First-principles data

Calculations on As on Si's site next to interstitial H in α-quartz SiO2 (P3221) (net spin 0 μB at charge 0 and 1 μB at charge -1) with DD-r2SCAN (remark: it has rearranged away from the named sites; one charge is never the lowest (negative U); one vibration describes it poorly; such values missed their lab check) yield a Huang Rhys factor (charge 0, from the geometry of charge -1) of 98, an effective phonon energy (charge 0, along the 0/-1 configuration coordinate) of 29 meV, an effective phonon energy (charge -1, along the 0/-1 configuration coordinate) of 27 meV and an emission width at 0 K (hole capture at charge -1) of 0.59 eV.
Calculations on interstitial H next to interstitial H in monoclinic HfO2 (P21/c) (net spin 1 μB at charge +1 and 0 μB at charge 0, in a metastable form at charge +1) with HISS (remark: one charge is never the lowest (negative U); one vibration describes it poorly; such values missed their lab check) yield a Huang Rhys factor (charge +1, from the geometry of charge 0) of 24, an effective phonon energy (charge +1, along the +1/0 configuration coordinate) of 98 meV, a Huang Rhys factor (charge 0, from the geometry of charge +1) of 50 and an effective phonon energy (charge 0, along the +1/0 configuration coordinate) of 97 meV.
Calculations on N_Si in β-Si₃N₄ (total spin moment of 1 μB in the +2 charge state and 0 μB in the +1 charge state) with HISS (remark: a lower electronic state was found; one vibration describes it poorly; from an extrapolated curve; such values missed their lab check) yield a Huang Rhys factor (charge +2, from the geometry of charge +1) of 48.